Calculated properties

HSE06 predicts that Nb2MoAl in Ama2 has a theoretical band-gap energy of 0.00 eV.
r2SCAN gives K4SSe in R-3m a static dielectric constant of 5.7.